compound & space group & case & functional & remark & result \\
\hline
Sc3GeS2 & Immm & (103) surface & r2SCAN & on (103), next to Ge and Sc & barrier to splitting adsorbed H2 in r2SCAN 0.84 eV; barrier to splitting gaseous H2 in r2SCAN 0.618 eV; energy of H2's fragments side by side in r2SCAN 0.62 eV; transition-state energy for splitting H2 in r2SCAN 0.62 eV \\
Zr2O (zirconium oxide) & P312 & (11-22) surface plane & r2SCAN & on (11−22), next to Zr & barrier to splitting adsorbed H2 in r2SCAN 0.10 eV; energy of H2's fragments side by side in r2SCAN -1.74 eV; transition-state energy for splitting H2 in r2SCAN -0.37 eV \\